rev-vdW-DF2 run on surface reaction H2O* + Br* → HBr* + OH* on the Si-terminated Mo5Si3(110) surface (remark: not checked against measurements) finished: ΔEr (each adsorbed species calculated separately) = 0.94 eV
r2SCAN+rVV10//rev-vdW-DF2 run on Al(Me-amd)(CH3)(ads) → Al(CH3)(ads) + Me-amd(ads) on RuAl(110) (Al/Ru-terminated), Me-amd: N,N'-dimethylacetamidinate (remark: this method puts whole depositions too far uphill; the slab's lower magnetic state isn't used) finished: ΔEr (each adsorbed species calculated separately) = -0.08 eV
rev-vdW-DF2 run on Al(N(CH3)2)Br2* -> AlBr2* + N(CH3)2* on D023-ZrAl3(110), Al terminated (remark: this method puts whole depositions too far uphill) finished: ΔEr (each adsorbed species calculated separately) = -0.01 eV
optB88-vdW//rev-vdW-DF2 run on the reaction N2H4* → NH2NH* + H* on Rh(211) precovered with 2.8 CH2CHCH2 per nm², 1.07 nm² cell (remark: not checked against measurements; the layer rearranges into a higher form than its reference, and a lower one may exist) finished: ΔEr (each adsorbed species calculated separately) = -0.16 eV